Crystal & Method & Work of separation [J m⁻²] & d$_{min}$ (film–substrate) [Å] & Interfacial contact potential [eV] \\
\hline
Pm-3m TiIr3(100) on I4/mmm VNi3(001) & r2SCAN+rVV10 & 5.90 & 2.34 & 0.34 \\